Computed values

- CdZnO2 (P3m1): HSE06 formation energy -1.23 eV per atom